Compound & System & Functional & Remark & Result \\
\hline
clean (100) surface of copper & Ti atom (in C6H18N3Ti; bonded to 3 N, and to 3 Cu of the surface) of the adsorbed product of the step Ti(NMe2)4 → Ti(NMe2)3* + NMe2*, coverage 0.99 × 10¹⁴ cm⁻² & r2SCAN+rVV10 & the product may have lower forms & shortest bond length Ti-N 1.90 Å; longest bond length Ti-N 1.99 Å; shortest bond length Ti-Cu (to the surface) 2.71 Å; longest bond length Ti-Cu (to the surface) 3.10 Å; height above the adsorbate-free surface's top heavy atom 2.3 Å \\
bare TiN(100) surface & surface Ti atom (bonded to 5 N, and to Cl of the adsorbate; 0.1 Å above the adsorbate-free surface's top heavy atom) beside the adsorbed product of the step ZrCl4 → ZrCl3* + Cl*, coverage 0.86 × 10¹⁴ cm⁻² & r2SCAN+rVV10 & the product may have lower forms & shortest bond length Ti-N 2.07 Å; longest bond length Ti-N 2.20 Å; bond length Ti-Cl (to the adsorbate) 2.35 Å \\